Calculated properties

compound  symmetry  case  functional  remark  result
quartz (silica)  P3$_2$21  complex of substitutional Hf on the Si site and substitutional F on the O site, total magnetic moment 0 μB for q = +1 and 1 μB for q = 0, metastable configuration at q = 0  hybrid DFT (HSE06)  it has rearranged away from the named sites; one charge is never the lowest (negative U)  offset ΔQ of the potential energy curve minima for charge states +1 and 0 10.56 amu^½ Å; largest single-atom relaxation between charge states +1 and 0 0.69 angstrom
amorphous indium zinc oxide with an atomic In:Zn ratio of 1:5  -  Zn atom (bonded to 4 O; to 5 O without the defect; 3.47 Å from the defect) at an O vacancy holding two H (charge 0; as two H on metals; the missing O was bonded to 4 Zn; nearest metals Zn at 1.9 Å, Zn at 1.9 Å, Zn at 2.3 Å, Zn at 2.4 Å and Zn at 3.1 Å)  LAK on r²SCAN geometries  such values missed their lab check; a learned potential made the glass  electric quadrupole interaction constant C_Q(⁶⁷Zn) 33.9 MHz
substitutionally Ge-doped Zn$_2$SnO$_4$ (P$_{4122}$) (25% of Sn sites, 3.1×10²¹ cm⁻³)  -  neutral dopants in a periodic supercell, undoped r2SCAN lattice parameters, without SOC  TASK on r²SCAN geometries  not checked against measurements  conduction band velocity normalized to the undoped band's at the level one electron per dopant would reach (corrected for the dopant array's band folding) 1.01; spectral weight retained by the unfolded CB at the energy that one electron per dopant would fill it to 98 %; Ge character of the CB (at E$_F$ for 1 e⁻ per dopant) 5.2 %; CB weight on replaced host atom (undoped, at E$_F$ for n = N$_{dopant}$) 6.4 %
monoclinic ZrO2  P21/c  Ge on Zr's site next to Nb on Zr's site, charge -2, spin 1/2, about C1 symmetry, nucleus: O with 1 Nb at 2.02 Å and 2 Zr at 2.11 to 2.16 Å, 2.02 Å from the atom with the most spin  hybrid DFT (HSE06)  -  ¹⁷O A-tensor eigenvalue of smallest magnitude -4.58 MHz; principal component of A(¹⁷O) with the second-largest magnitude 6.20 MHz; ¹⁷O principal hyperfine coupling constant (largest in magnitude) 8.55 MHz; core-polarisation term of the isotropic ¹⁷O HFCC 1.04 MHz
AlTi$_2$N  P6$_3$/mmc  substitutional Au on the N site  DFT (r2SCAN)  not checked against measurements  solution energy of Au relative to bulk Au and N$_2$ 9.35 eV
sapphire (alumina)  -  substitutional Ir on the Al site, charge +3, spin 3/2, about C3 symmetry, nucleus: O with 4 Al at 1.83 to 2.03 Å, 3.48 Å from the atom with the most spin, mean of 3 alike  PBEsol on HSE06 geometries  -  ¹⁷O A$_{iso}$ -1.12 MHz; electron–nuclear dipolar coupling constant T for ¹⁷O (A∥ = A$_{iso}$ + 2T) -1.33 MHz; ¹⁷O quadrupolar coupling constant C$_Q$ 2.34 MHz; ∫(ρ↑ − ρ↓) dV over the atom's Voronoi cell 0.024 electrons
near-interface O vacancy in GeO$_2$/Ge(001)  -  5.1 Å into the amorphous GeO2 from interface 2, total charge 0, reaction: Ge-Ge + a free H atom → Ge• + H-Ge, or a bridge of H  hybrid DFT (HSE06)  one path at one site in one model; the start is hardly a minimum; not checked against measurements  activation energy of the forward reaction 0.01 eV; reaction energy -2.27 eV
amorphous-phase La$_2$Si$_2$O$_7$  -  one triplet O2 molecule, at one cell's bottleneck, in a ring of 3 La, 2 Si and 5 O atoms, centred 1.63 Å from the nearest atom of the undisturbed glass, closest contact O to O 2.34 Å  r²SCAN+rVV10  a learned potential made the glass; bonds of the glass change; the search can miss sites where the gas takes an electron or reacts; one of the path's saddles is unconfirmed, so the barrier may be too low; a lower path may be missing  hop length 4.9 angstrom; max net atomic shift over the hop (glass atoms only) 1.1 angstrom; migration energy E$_m$ for that individual jump from its shallower side, computed with coarser settings 0.75 eV; E$_{TS}$ − E(deeper site) for that single hop at coarser settings 1.55 eV
one Ti adatom on strained Ag(111) (ε$_{xx}$ = ε$_{yy}$ = +3%)  -  -  r²SCAN+rVV10  this method missed its lab check on metal adatoms  adatom binding energy relative to the free atom (negative = bound) -2.546 eV
[Zr(C$_3$H$_2$O$_4$)(OH)(H$_2$O)$_4$]⁺ cation in water  -  pentagonal bipyramidal, singlet, ligand bound by 2 carboxyl O; ligand, in any protonation state: malonate  B3LYP-D4/C-PCM with 12 explicit outer waters  -  average distance from zirconium to the coordinated carboxyl oxygen 2.116 angstrom; mean Zr–OH bond distance 2.011 angstrom; mean zirconium–oxygen distance for inner-sphere water ligands 2.249 angstrom; no. of H-bonds donated to outer H₂O 8; number of H-bonds accepted by the solute from the outer waters 5
B4 zinc oxide  -  N at an interstitial site, orientation-averaged, defect charge +1, spin moment 2 μ$_B$, concentration 1·10²⁰ cm⁻³, neglecting scattering by free electrons and holes  HSE06 (partly with r²SCAN force constants) + T-matrix and Boltzmann transport  the same calculation in r2SCAN missed its lab check on dopants that give free carriers; the defect's scattering is probably a little low; leaves out scattering by the defect's spin or reorientation; from a small supercell, whose images affect the defect strongly  lattice thermal conductivity κ$_L$ at 200 K 62.8 W/m-K; lattice thermal conductivity κ$_L$ at 400 K 29.6 W/m-K; lattice thermal conductivity κ$_L$ at 600 K 18.9 W/m-K
AlHF adsorbed on the Al-terminated Ni$_2$Al$_3$(10$\bar{1}$1) surface  -  -  rev-vdW-DF2  this method missed its lab check  formation energy from bulk Al and gaseous HF -2.20 eV
H interstitial in 4:1:1 (In:Ga:Zn) amorphous In-Ga-Zn oxide  -  simulation cell of 174 atoms, sample ID 3  HSE06 + transition-state theory with r²SCAN prefactors  a learned potential made the glass; the activation energy is too high, to judge by measurements  E$_a$(D) of the defect (q = +1, 100–400 °C) 1.13 eV; log10 of the diffusion prefactor in cm²/s (charge +1, 100 to 400 °C) -2.3
V_O near the interface of orthorhombic Hf$_{0.5}$Zr$_{0.5}$O$_2$ with its (100) face on amorphous Al$_2$O$_3$  -  4.6 Å from interface 2 on the o-Hf$_{0.5}$Zr$_{0.5}$O$_2$ side, site with 1 Hf and 2 Zr neighbours  HISS  one site in one model; a metastable level in HSE06; the same calculation in HSE06 missed its lab check  position of the 0/-1 level above the valence-band top of orthorhombic Hf$_{0.5}$Zr$_{0.5}$O$_2$ 5.99 eV; position of the -1/-2 level above the valence-band top of orthorhombic Hf$_{0.5}$Zr$_{0.5}$O$_2$ 5.82 eV
Al$_{0.25}$Ga$_{0.75}$N grown pseudomorphically on GaN(0001)  -  Ga atom (bonded to 3 N at 1.93 to 1.94 Å; 2.0 Å from the defect's centre; 1.6 Å into the Al0.25Ga0.75N from the interface at the Ga face (0001) of GaN) at an N vacancy (charge +1; 1.0 Å into the Al0.25Ga0.75N from the interface at the Ga face (0001) of GaN) in a stack  hybrid DFT (HSE06)  one small model of the interface; the alloy is an ordered stand-in  q$_{IAO}$(Ga) in the ground state 0.69 e
biaxially strained (−1.5%) clean Si(001)-(2×1)  -  reaction Bi (adatom) + Si (top layer) → Bi (top layer) + Si (adatom) (an adatom's exchange into the top layer), in-plane supercell area 2.29 nm²  r²SCAN+rVV10  not checked against measurements  reaction energy ΔE -0.13 eV
N diffusion into the Al/Ni-terminated NiAl(110) surface  -  7 N adatoms per cell (10.0 per nm²), the least tightly bound one going from its lowest-energy absorbed state up to 2.15 Å deep to the lowest-energy one 2.15–4.3 Å deep, the rest staying on the surface  BEEF-vdW + harmonic transition-state theory on rescaled rev-vdW-DF2 geometries and vibrations  not checked against measurements; the layer reconstructs the surface, and other reconstructions may be lower  log₁₀ k (T = 200 °C, k in s⁻¹) 9.2; log₁₀ k (T = 300 °C, k in s⁻¹) 9.9; log₁₀ k (T = 400 °C, k in s⁻¹) 10.4
amorphous multicomponent oxide with In, Ga and Zn cations in a mole ratio of 1:4:1  -  O atom (neighbours Ga at 1.84 Å (which has 4 O), Ga at 1.88 Å (4 O), In at 2.15 Å (6 O)), defect-free, melt-quenched sample 8  DFT (r2SCAN)  not checked against measurements; a learned potential made the glass  initial-state O 1s core-level binding energy shift relative to the O average in the defect-free film -0.23 eV
surface dissociation of PtO(cod)* into PtO* and cod* on Pt(111)  -  cod: 1,5-cyclooctadiene  rev-vdW-DF2  this method puts whole depositions too far uphill  reaction energy relative to isolated adsorbed species, without coadsorbate interactions 0.55 eV
P at the Σ13 (431)[$\bar{1}$11] STGB in fcc Cu  -  most compressed Cu substitutional site, solute coverage 1/0.98 nm⁻²  DFT (r2SCAN)  this method missed its lab check  E$_{seg}$ relative to a substitutional site in bulk Cu (negative if bound) -0.11 eV
clean InP(110)  -  neutral Sb atom on P's site, 1.47 nm² cell  r²SCAN+rVV10  this method missed its lab check  segregation energy from the sixth atomic layer to the top atomic layer, negative if favourable -0.68 eV; energy change on moving the atom from the sixth layer to the second layer -0.09 eV; ΔE$_{seg}$(L6→L3), negative for favourable segregation -0.12 eV; layer-6-to-layer-4 segregation energy, negative values favour segregation -0.02 eV
MgO  Fm-3m  Li on Mg's site next to N on O's site, charge 0, spin 1, about C2v symmetry, nucleus: Mg with 5 O at 2.03 to 2.12 Å and 1 N at 2.19 Å, 2.19 Å from the atom with the most spin, mean of 4 alike  DD-PBE0 on HSE06 geometries  the sign means little, as η is near 1  ²⁵Mg quadrupolar coupling constant C$_Q$ 2.27 MHz
reaction AlH(N(CH3)3)* → AlH* + N(CH3)3* on Al/Cu-terminated θ-CuAl2(101)  -  -  rev-vdW-DF2  this method puts whole depositions too far uphill  reaction energy relative to isolated adsorbed species, without coadsorbate interactions 0.22 eV
amorphous multicomponent oxide with In, Ga and Zn cations in a mole ratio of 3:1:1  -  O atom (neighbours Ga at 1.89 Å (which has 4 O), Zn at 2.08 Å (4 O), In at 2.15 Å (5 O), In at 2.18 Å (6 O); 2.64 Å from the defect) at an O vacancy holding one H (charge +1; as H on metal; the missing O was bonded to 2 In and 2 Zn; nearest metals Zn at 1.7 Å, Zn at 1.8 Å, In at 2.5 Å, In at 2.7 Å and Zn at 3.6 Å)  DFT (r2SCAN)  such values missed their lab check; a learned potential made the glass  C_Q(¹⁷O) 3.43 MHz; quadrupole asymmetry parameter η 0.59
zinc-blende cadmium telluride  -  substitutional Pb on the Cd site  hybrid DFT (HSE06)  spin-orbit coupling matters here, and is left out  E(+1/0) - E$_{VBM}$ 0.51 eV; E$_{CBM}$ - E(+1/0) 1.07 eV
clean (10$\bar{1}$0) surface of β-Si$_3$N$_4$  -  reacted ZnEt2 (split into C2H5Zn (on N) and C2H5 (on Si)), θ = 0.76 nm⁻²  r²SCAN on r²SCAN+rVV10 geometries  other products may be lower  E$_{vac}$(with adsorbate) − E$_{vac}$(without adsorbate) -0.47 eV
AuAl$_2$ (purple plague)  Fm$\bar{3}$m  suspended 0.83 nm diameter [100]-oriented nanowire, wire stoichiometry Al$_{12}$Au$_6$, 18 atoms in the 1D unit cell  DFT (r2SCAN)  this method missed its lab check on elements' work functions  workfunction ϕ 4.20 eV
cubic yttrium oxide  -  complex of H at an interstitial site and substitutional Si on the Y site, charge +2, C1 symmetry, local vibrational mode: the 4th highest of 7, mainly a stretch of O-Si  DFT (r2SCAN)  -  fraction of the mode's kinetic energy on one O atom 1.68 Å from the defect Si atom 0.43; mode kinetic energy fraction on the defect Si 0.42; fraction of the mode's kinetic energy on one O atom 1.69 Å from the defect Si atom 0.07; displacement angle θ relative to ⟨110⟩ (defect Si) 15 deg
gaseous BCl3(py)  -  name: trichloro(pyridine)boron  binary-encounter-Bethe (BEB) theory on G0W0 levels//ωB97X-D3(BJ)  not checked against measurements  Maxwellian electron-impact ionization rate coefficient at T$_e$ = 2 eV 5.9e-16 m³/s; Maxwellian electron-impact ionization rate coefficient at T$_e$ = 3 eV 5.1e-15 m³/s; Maxwellian electron-impact ionization rate coefficient at T$_e$ = 5 eV 3.4e-14 m³/s; Maxwellian electron-impact ionization rate coefficient at T$_e$ = 10 eV 1.8e-13 m³/s
C (carbon)  Fd$\bar{3}$m  Si_C at the 30° Shockley partial, Burgers vector 1/6⟨112⟩, line along ⟨110⟩, glide plane (111), core structure: glide set, with its core atoms paired along the line, one defect per 10.1 Å of line  HSE06 on r²SCAN geometries  not checked against measurements  equilibrium charge state q at the dislocation core for E$_F$ = E$_{VBM}$ + E$_g$/2 0.00 e; stable q (bulk site, E$_F$ − E$_V$ = E$_g$/2) 0.00 e; charge transition level ε(0/-1) at the dislocation core, relative to the bulk VBM 3.96 eV; charge transition level ε(-1/-2) at the dislocation core, relative to the bulk VBM 3.97 eV
bare Mo(110)  -  band of the symmetric Si-C stretch of CH3 bonded to Mo and Si (one mode per cell) at the reacting site before the step Cl* + SiMe3* → SiMe3Cl (earlier: SiMe3Cl dissociates at its bond to Cl), 1.1 nm² cell  rev-vdW-DF2  not checked against measurements  IR band intensity per simulation cell (electric field along the surface normal) 2.8 km/mol
amorphous ZrF$_4$ model  -  reaction Zr* + F* + H2(g) → ZrH* + HF(g) at a top Zr atom (originally bonded to 6 F), 1.39 nm² slab cell  r²SCAN+rVV10  not checked against measurements; one site of one small amorphous model  ligand-uptake reaction energy 2.08 eV